Computed values

PdGe (space group P4/nmm) by DFT-PBEsol -> net spin moment 0.0 μ_B/atom
MnLiO4 (space group Cmcm, No. 63) by DFT-r2SCAN -> net spin moment 0.0 μ_B/atom
Ba3SiO (space group Pnma, No. 62) by r2SCAN+rVV10 -> net spin moment 0.0 μ_B/atom
Rh2HoP2 (space group I4/mmm, No. 139) by DFT-r2SCAN (remark: 4f moments left out) -> net spin moment 0.0 μ_B/atom
SmZrO2N (space group Pmn21) by DFT-r2SCAN (remark: 4f moments left out) -> net spin moment 0.0 μ_B/atom
OsGe2 (space group Cmce, No. 64) by r2SCAN+rVV10 -> net spin moment 0.0 μ_B/atom
MgLu4Cs2Te8 (space group Pmma, No. 51) by r2SCAN+rVV10 -> net spin moment 0.0 μ_B/atom
UO3 (space group Pm-3m, No. 221) by DFT-r2SCAN -> net spin moment 0.0 μ_B/atom
ScIn3P4O16 (space group P-4m2, No. 115) by DFT-r2SCAN -> net spin moment 0.0 μ_B/atom
Ir4La3 (space group R-3, No. 148) by DFT-r2SCAN -> net spin moment 0.0 μ_B/atom
PbAu2Ca6Cs2Sb3 (space group P4mm, No. 99) by r2SCAN+rVV10 -> net spin moment 0.0 μ_B/atom
Al2CoSr (space group Cmcm, No. 63) by DFT-r2SCAN -> net spin moment 0.0 μ_B/atom